α-cristobalite SiO2(101) with 4.9 single silanols per nm², reaction O-H* + Ru(tmm)(CO)3 → O-Ru(CO)3(tmm·H)* (Ru(tmm)(CO)3 = tricarbonyl(trimethylenemethane)ruthenium), 1.63 nm² cell
functional: optB88-vdW//r2SCAN+rVV10
remark: not checked against measurements
adsorbed-product state energy with respect to the isolated reactants: -0.83 eV

clean TiN(100) surface, reaction RuCpEt(CO)2 → Ru(C5H5)Et(CO)* + CO* (RuCpEt(CO)2 = dicarbonyl(cyclopentadienyl)(ethyl)ruthenium) at a full inhibitor layer of aniline (bound by aniline → C6H6N* + ½ H2; 4.5 per nm²), less one molecule per cell,, 1.78 nm² supercell
functional: r2SCAN+rVV10
remark: not checked against measurements
adsorbed-product state energy with respect to the isolated reactants: 0.79 eV

clean ruthenium (0001) surface, reaction Ru(acac)2(CO)2 → Ru(acac)2(CO)* + CO* (Ru(acac)2(CO)2 = bis(acetylacetonato)dicarbonylruthenium) at a full inhibitor layer of acetylacetone (enol) (bound by Hacac → C5H7O2* + ½ H2; 2.5 per nm²), 1.57 nm² supercell
functional: optB88-vdW//r2SCAN+rVV10
remark: not checked against measurements; other bonds change too
adsorbed-product state energy with respect to the isolated reactants: 0.29 eV

amorphous HfO2 surface with 6.7 OH per nm², after Ru(cymene)(chd) adsorption via H transfer from O-H* to chd, giving O-Ru(cymene)(chd·H)*, reaction Ru(cymene)(chd·H)* + H2 → Ru(chd·H)(H2)* + cymene (with the co-reactant's H-H bond parted), 1.19 nm² supercell
functional: rev-vdW-DF2//r2SCAN+rVV10
remark: not checked against measurements; a structure isn't fully relaxed; one patch of a glass that a learned potential made
adsorbed-product state energy with respect to the isolated reactants: 0.18 eV
reaction energy between isolated reactants and isolated products: 0.84 eV
overall reaction energy, separated reactants to separated products (annealed surface): 0.39 eV
byproduct desorption energy, E_des: 0.67 eV

clean rhodium (111) surface, reaction MoO2Cl2 → MoO2Cl* + Cl* at a full inhibitor layer of (dimethylamino)trimethylsilane (bound by SiMe3(NMe2) → SiC5H14N* + ½ H2; 2.0 per nm²), less one molecule per cell,, 0.99 nm² supercell
functional: optB88-vdW//r2SCAN+rVV10
remark: not checked against measurements; its electronic state is in doubt; r2SCAN+rVV10's magnetism here may be an artefact
adsorbed-product state energy with respect to the isolated reactants: -2.61 eV

clean tungsten (110) surface, reaction MoO2(acac)2 → MoO(acac)2* + O* (MoO2(acac)2 = bis(acetylacetonato)dioxomolybdenum) at a full inhibitor layer of butanethiol (bound by BuSH → C4H9S* + ½ H2; 6.1 per nm²), less one molecule per cell,, 1.48 nm² supercell
functional: rev-vdW-DF2//r2SCAN+rVV10
remark: not checked against measurements; the inhibitors move aside, over an unknown barrier; the reference layer relaxed to a lower form
adsorbed-product state energy with respect to the isolated reactants: 1.78 eV

clean molybdenum (110) surface, reaction [C12H28NSi]* + Mo(CO)6 → [C12H28NSi]Mo(CO)5* + CO at a full inhibitor layer of (dimethylamino)dimethyl(octyl)silane (bound by SiMe2(nOct)(NMe2) → SiC12H28N* + ½ H2; 2.6 per nm²), 1.54 nm² supercell
functional: r2SCAN+rVV10
remark: not checked against measurements
adsorbed-product state energy with respect to the isolated reactants: 0.34 eV
reaction energy between isolated reactants and isolated products: 0.51 eV

bare Cu(111), reaction Mn(EtCp)2 → C14H17Mn* + H* (by C-H scission; Mn(EtCp)2 = bis(ethylcyclopentadienyl)manganese), 0.88 nm² cell
functional: RPBE//r2SCAN+rVV10
remark: not checked against measurements; the gas's spin state is unsure
adsorbed-product state energy with respect to the isolated reactants: 0.95 eV

a-InGaZnO4 slab with 6.9 surface OH per nm², reaction O-H* + Hf(NEtMe)4 → O-Hf(NEtMe)3* + HNEtMe (Hf(NEtMe)4 = tetrakis(ethylmethylamido)hafnium), 2.33 nm² supercell
functional: r2SCAN+rVV10
remark: not checked against measurements; one patch of a glass that a learned potential made; other bonds change too; the slab has a lower form
adsorbed-product state energy with respect to the isolated reactants: -3.31 eV
reaction energy between isolated reactants and isolated products: -2.23 eV
byproduct desorption energy, E_des: 1.08 eV

clean cobalt (0001) surface, reaction RuCp2 → Ru(C5H5)* + C5H5* (RuCp2 = bis(cyclopentadienyl)ruthenium), 0.84 nm² supercell
functional: optB88-vdW//r2SCAN+rVV10
remark: not checked against measurements
adsorbed-product state energy with respect to the isolated reactants: -1.93 eV

clean (001) surface of C54-type TiSi2, reaction [C2H5O]* + MoCl5 → Cl* + [C2H5O]MoCl4* at a full inhibitor layer of ethanol (bound by EtOH → C2H5O* + H*; 5.1 per nm²), less one molecule per cell,, 1.57 nm² supercell
functional: r2SCAN+rVV10
remark: not checked against measurements; the slab has a lower form
adsorbed-product state energy with respect to the isolated reactants: -1.95 eV
reaction energy between isolated reactants and isolated products: 0.01 eV

amorphous MoO3 with 4.1 OH per nm² (a model of molybdenum's native oxide), carrying the product of MoOCl4 → MoOCl3* + Cl*, reaction MoOCl3* + H2 → MoHOCl2* + HCl, 1.46 nm² supercell
functional: optB88-vdW//r2SCAN+rVV10
remark: not checked against measurements; one patch of a glass that a learned potential made; the precursor's own reaction is doubtful
adsorbed-product state energy with respect to the isolated reactants: 1.08 eV
reaction energy between isolated reactants and isolated products: 0.98 eV

Si(100)-(2×1), with one H on each dimer atom, carrying the product of Mo(PhEt)2 → Mo(PhEt)* + PhEt (with further changes of bonds), reaction MoH2(PhEt)* + H2 → MoH2(H2)* + PhEt, 1.18 nm² cell
functional: r2SCAN+rVV10
remark: not checked against measurements; the precursor's own reaction is doubtful
overall reaction energy, separated reactants to separated products (annealed surface): 2.42 eV

wurtzite CoO(0001) with 5.7 bridging OH per nm² (a model of cobalt's native oxide), reaction Mo(C6H6)2 → C12H11Mo* + H* (by C-H scission), 1.40 nm² cell
functional: optB88-vdW//r2SCAN+rVV10
remark: not checked against measurements; a structure isn't fully relaxed; this method nearly closes the oxide's gap
adsorbed-product state energy with respect to the isolated reactants: 0.38 eV

amorphous Si2N2O slab bearing NH2 (1.7 nm⁻²), OH (3.4 nm⁻²) and NH (3.4 nm⁻²), reaction Mo(PhEt)2 → Mo(PhEt)* + PhEt (Mo(PhEt)2 = bis(ethylbenzene)molybdenum), 1.18 nm² supercell
functional: optB88-vdW//r2SCAN+rVV10
remark: not checked against measurements; a structure isn't fully relaxed; its edge-sharing tetrahedra may be unusually reactive; one patch of a glass that a learned potential made; the slab has a lower form
reaction energy between isolated reactants and isolated products: 1.35 eV

hydroxylated rutile SnO2(110), with 4.7 terminal OH and 4.7 bridging OH per nm², reaction Ru(tmm)(CO)3 → Ru(tmm)(CO)2* + CO (Ru(tmm)(CO)3 = tricarbonyl(trimethylenemethane)ruthenium) at a full inhibitor layer of (dimethylamino)trimethylsilane (bound by SiMe3(NMe2) + H* → SiC3H9* + C2H7N; 2.3 per nm²), less one molecule per cell,, 1.29 nm² cell
functional: rev-vdW-DF2//r2SCAN+rVV10
remark: not checked against measurements; sensitive to the slab's thickness
adsorbed-product state energy with respect to the isolated reactants: 0.93 eV
reaction energy between isolated reactants and isolated products: 1.02 eV